| crystal | symmetry | case | functional | surface energy [J/m2] |
|---|---|---|---|---|
| Co4CuAl5 | P4/mmm | (110) surface, 8.0 Å film | PBEsol | 2.20 |